Simulation summary

| crystal | space group | theory | average DOS within approximately ±0.4 eV of the Fermi level [states/eV per atom] |
|---|---|---|---|
| SrAu2Ge2 | Fmmm | DFT-r2SCAN | 0.323 |